Computed values

NbMo2Si3C6 (space group P3m1) | HSE (remark: doubtful: it includes the strain energy of another functional's geometry) | formation energy: 0.1 eV per atom
AuPd2CuSn2 (space group P3m1), +1% uniaxial strain along [1-100] | r2SCAN+D3(BJ)+SOC | volume: 17 Å³ per atom
V5MnOs4 (space group P4/mmm) | GGA-PBEsol | elastic constant C33: 438.9 GPa | elastic constant C44: 130.8 GPa | Poisson's ratio (Hill average): 0.321 | longitudinal speed of sound in a polycrystal: 5.862 km/s | transverse speed of sound in a polycrystal: 3.012 km/s | elastic Debye temperature: 427.4 K
Mn6GaGe (space group P4/mmm) | GGA-PBEsol | density of states within about 0.2 eV of the Fermi level: 0.936 states/eV per atom | spin polarisation near the Fermi level: -8.24 % | largest spin moment on one atom: 2.803 μB
Mo4Cr3WMn4Si4 (space group P-43m) | TM | density of states within about 0.4 eV of the Fermi level: 0.917 states/eV per atom
MAX-phase Mo2GaC, -1.6% [0001] uniaxial strain | r²SCAN | density of states within about 0.2 eV of the Fermi level: 0.535 states/eV per atom | energy relative to the unstrained cell: 1.251 meV/atom | uniaxial stress, positive in tension: -2.260 GPa
POF (space group P21), +3.6% axial strain along [001] at fixed cross-section | SG4 | mean electron effective mass: 1.55 electron masses
MgSnSi2O7 (space group C2) | r²SCAN | mean distance from the Sn site to its 6 nearest neighbours: 2.066 Å
HfTaGe (space group I4/mmm) | WC (remark: doubtful: it includes the strain energy of another functional's geometry) | formation energy: -0.6 eV per atom
CsLiIrCl6 (space group P312) | GGA-PBEsol | lattice constant a: 6.291 Å | lattice constant c: 7.700 Å | density: 3.427 g/cm³ | mean distance to the nearest neighbour: 2.457 Å
Hf3PdO (space group Cmcm) | r2SCAN+rVV10 (remark: doubtful: it includes the strain energy of another functional's geometry) | formation energy: -1.4 eV per atom
ErTlS2 (space group R-3m) | PBEsol+SOC | calculated band gap: 0.0 eV
Co6HfTaTiSi6 (space group Fmm2) | r2SCAN+SOC | density of states within about 0.4 eV of the Fermi level: 0.485 states/eV per atom
Ti4TaSi5 (space group P4/mmm), lattice parameters set to Ti4TaAl5 values | r²SCAN | reflectance at 589 nm: 64.51 % | refractive index at 589 nm: 2.321 | extinction coefficient at 589 nm: 3.890 | refractive index at 193 nm: 1.533 | extinction coefficient at 193 nm: 2.822
Cs2Ag3I2Br3 (space group C2/m) | GGA-PBEsol (remark: doubtful: it relaxed to a cell whose proportions differ from the given one's by over 8%) | volume: 34 Å³ per atom
cobalt diphosphide (space group Pa-3) | PET-OMat-S (machine-learned potential) | formation energy: -0.3 eV per atom